DFT results

We ran r2SCAN on dissolved Al in NbN (niobium nitride) in P-6m2 (rich limits set by the pure elements or spontaneous vacancies, ignoring other compounds) (remark: this method missed its lab check) and found that its equilibrium Ea for Nb-vacancy-assisted diffusion from the ground-state site, Nb-rich is 5.69 eV and its N-rich equilibrium activation enthalpy of diffusion via V_Nb, with its most stable site as the zero of energy is 3.03 eV.
When dissolved Al in Nb4N3 in I4/mmm (rich limits set by the pure elements or spontaneous vacancies, ignoring other compounds) is calculated with RPBE on r2SCAN geometries (remark: the same calculation in r2SCAN missed its lab check), the equilibrium Ea for Nb-vacancy-assisted diffusion from the ground-state site, Nb-rich is 4.50 eV and the N-rich equilibrium activation enthalpy of diffusion via V_Nb, with its most stable site as the zero of energy is 3.13 eV.
We ran RPBE on r2SCAN geometries on dissolved Mo in Nb2N (diniobium nitride) in P-31m (rich limits set by the pure elements or spontaneous vacancies, ignoring other compounds) (remark: the same calculation in r2SCAN missed its lab check; this route is in doubt) and found that its equilibrium Ea for Nb-vacancy-assisted diffusion from the ground-state site, Nb-rich is 5.58 eV and its N-rich equilibrium activation enthalpy of diffusion via V_Nb, with its most stable site as the zero of energy is 4.36 eV.